Simulation summary

Compound	Space group	System	Functional	Remark	Result
the reaction Ru(cyclo[C(CHCH3)CHCHCHCH])(dmpd)* → Ru(dmpd)* + cyclo[C(CHCH3)CHCHCHCH]* on Ru(10-11)	-	dmpd: 2,4-dimethylpentadienyl	harmonic transition-state theory on RPBE//rev-vdW-DF2	the barrier may be too low, as DFT didn't follow the whole path; the saddle is mainly another motion than the bond's breaking	log₁₀(k_−1/s⁻¹), reverse step, per site with θ = 1 for each reacting adsorbate, T = 300 °C -0.1
a-InGaZnO4 (low density, 5.53 g/cc)	-	In atom (bonded to 5 O; 3.22 Å from the defect) at an O vacancy holding one H (charge -1; as H on metal; the missing O was bonded to 1 Ga and 3 Zn; nearest metals Zn at 2.0 Å, Ga at 2.2 Å, Zn at 2.5 Å, Zn at 2.5 Å and Zn at 2.7 Å)	DFT-r2SCAN	not checked against measurements; a learned potential made the glass; it may ionize in a larger cell; metals trap two of the electrons, and in HSE06 such forms are almost never as stable as charge +1; without the cell's charged background, about 0.2 eV higher per unit of positive charge; with the core hole its sign may differ	initial-state chemical shift of the In 1s binding energy from its mean in the defect-free film 0.11 eV; initial-state ΔBE(In 1s) vs. the same atom without the defect 0.16 eV
bare TiN(100) surface	-	tetrakis(dimethylamido)hafnium adsorbed on a full inhibitor layer of pyridine (bound by pyridine → C5H4N* + ½ H2; 4.5 per nm²), lateral cell area: 1.78 nm²	rev-vdW-DF2//r²SCAN+rVV10	not checked against measurements	molecular E_ads, negative for exothermic adsorption -0.57 eV
zinc blende GaAs	No. 216	nickel interstitial (Ni_i), neutral charge state	PBEsol (partly with r²SCAN force constants) + T-matrix and Boltzmann transport	the same calculation in r2SCAN missed its lab check; rough, as an atom is too loosely held to be harmonic	κph (T = 300 K, n_def = 1 × 10¹⁷ cm⁻³) 35.9 W/m-K; lattice thermal conductivity (LTC) with 1 × 10^18 defects/cm^3 at T = 300 K 35.5 W/m-K; κph (T = 300 K, n_def = 1 × 10¹⁹ cm⁻³) 32.4 W/m-K; phonon thermal conductivity at 300 K and a defect density of 1 × 10²⁰ cm⁻³ 22.1 W/m-K; phononic thermal conductivity at 300 K with 1 × 10²¹ defects per cubic centimetre 10.8 W/m-K